an optimally tuned hybrid with spin-orbit coupling run on cubic calcium zirconium hexafluoride (space group #225) finished: theoretical band gap = 13.02 eV
GW (G0W0@r2SCAN) run on chalcopyrite silver aluminum ditelluride, start: r²SCAN finished: theoretical band gap = 2.37 eV [observed: band gap = 2.27 eV (chalcopyrite, 300 K)]